DFT results

At the HISS level, BaAlSiF (100) (P4/nmm, no. 129) (16.8 Å film) shows an ionization potential of 3.40 eV. According to PBEsol, the (110) surface of Sr2Mn2SnO8 (C2/m) (5.2 Å film) has an ionization potential of 4.04 eV. According to vdW-DF3-opt1, the (010) surface of Ag2HgSiS3Te (Cm) (11.9 Å film) has an ionization potential of 5.86 eV. At the r2SCAN level, Sn2Se3 (001) (Pnma, no. 62) (21.4 Å film) shows an ionization potential of 5.31 eV. According to HISS, KZnP (11-20) (P6_3/mmc, no. 194) (8.1 Å film) has an ionization potential of 4.36 eV. According to r2SCAN+D3(BJ), the (100) surface of In3P2As (C2) (18.9 Å film) has an ionization potential of 5.25 eV. According to mBEEF, SrMgSn (010) (Pnma, no. 62) (7.3 Å film) has an ionization potential of 3.67 eV. At the r2SCAN level, the (100) surface of CdZnO2 (Pna21) (5.9 Å film) shows an ionization potential of 5.70 eV. According to LDA, the (110) surface of Zn2SnO4 (Cmmm) (4.8 Å film) has an ionization potential of 6.68 eV. Experiment gives Zn2SnO4 (Fd-3m) an ionisation energy of 7.94 eV. At the PBEsol level, SrCu2Se2 (11-20) (P-3m1, no. 164) (10.3 Å film) shows an ionization potential of 3.69 eV. At the rSCAN level, SrS3 (100) (Aea2, no. 41) (6.7 Å film) shows an ionization potential of 4.93 eV. According to HSE03+SOC, a nanosheet of GeTe (P3m1, no. 156) (2 layers) (remark: doubtful: this k-mesh is coarse for a metal) has an ionization potential of 5.04 eV.